Calculated properties

Ag2LaP2Sr (P-3m1) was studied in r2SCAN meta-GGA, where its density of states within about 0.2 eV of the Fermi level equals 0.341 states/eV per atom, its Drude plasma energy (mean over directions) equals 2.497 eV, its Drude plasma energy (in the basal plane) equals 2.903 eV, its Drude plasma energy (along c) equals 1.362 eV, its resistivity times mean free path, ρλ (mean over directions) equals 31.48 10⁻¹⁶ Ω m² and its resistivity times mean free path, ρλ (in the basal plane) equals 23.91 10⁻¹⁶ Ω m².